First-principles data

Calculations on a Sc atom occupying a Pt lattice site (Sc(Pt)) in 1T-PtSe₂ (1/9 substitution) with GFN1-xTB (tight binding) yield a density of electronic states g(E) within roughly 0.4 eV on either side of the Fermi level of 0.422 states/eV per atom.
With HLE17, we obtain for neutral N in an interstitial position (Nᵢ) in Ba₂S in P4/nmm (calculated in a cell of 24 atoms) a density of electronic states g(E) within roughly 0.4 eV on either side of the Fermi level of 0.788 states/eV per atom.
With r2SCAN, we obtain for Mg2Pd10Al3Ga in Amm2 a density of electronic states g(E) within roughly 0.4 eV on either side of the Fermi level of 0.333 states/eV per atom and an energy relative to the composition-weighted average of MgPd₅Al₂ and MgPd₅Ga₂ in their I4/mmm forms of 0.015 meV atom⁻¹.
Calculations on Hf₈CN₅ in Cm with HISS yield a density of electronic states g(E) within roughly 0.4 eV on either side of the Fermi level of 0.375 states/eV per atom.
Calculations on TiV₂Sn in P4₂/mmc with OFR2 yield a density of electronic states g(E) within roughly 0.4 eV on either side of the Fermi level of 1.408 states/eV per atom.
Calculations on a Si atom occupying an In lattice site (Si(In)) (next to 3 S and 3 Se) in In₄Se₃S₂ in C2/m (1/12 substitution) with r2SCAN yield a density of electronic states g(E) within roughly 0.4 eV on either side of the Fermi level of 0.221 states/eV per atom.
Calculations on neutral antisite Sn on the Ag sublattice (Sn(Ag)) (12-fold site) in Ag₅InSn in P4/mmm (calculated in a cell of 28 atoms) with HSE06 (remark: doubtful) yield a density of electronic states g(E) within roughly 0.4 eV on either side of the Fermi level of 0.280 states/eV per atom.
With r2SCAN+SOC, we obtain for a F atom occupying a C lattice site (F(C)) in rock-salt HfC in Fm-3m (1/16 substitution) a density of electronic states g(E) within roughly 0.4 eV on either side of the Fermi level of 0.181 states/eV per atom.
With r2SCAN, we obtain for a N atom occupying an O lattice site (N(O)) (site 1 of 2) in Ba₂SrFeO₆ in I4/m (1/24 substitution) a density of electronic states g(E) within roughly 0.4 eV on either side of the Fermi level of 0.384 states/eV per atom, a spin polarisation in the vicinity of the Fermi level of -81.26 %, a net μ_spin per cell of 17 μ_B and a maximum local spin moment of 2.449 μ_B.
With rev-vdW-DF2, we obtain for ordered Hf₀.₅Zr₀.₂₅Ti₀.₂₅Se₂ in P2 a density of electronic states g(E) within roughly 0.4 eV on either side of the Fermi level of 0.238 states/eV per atom.
With MS-PBEl, we obtain for a sheet of TaWS2Se2 a density of electronic states g(E) within roughly 0.4 eV on either side of the Fermi level of 0.441 states/eV per atom.
With HSE03, we obtain for InSn3Te4 in P4/mmm a density of electronic states g(E) within roughly 0.4 eV on either side of the Fermi level of 0.224 states/eV per atom.